Calculated properties

According to B3LYP-D4/C-PCM with no outer waters, [Cu(HSO₄)(H₂O)₃] in aqueous solution (distorted seesaw, singlet, ligand bound by 1 sulfuryl O, protonated at sulfuryl O; ligand, in any protonation state: sulfate) has a bond length from Cu to the ligand's sulfuryl O of 2.352 Å, a shortest bond length from Cu to water of 1.996 Å and a longest bond length from Cu to water of 2.408 Å.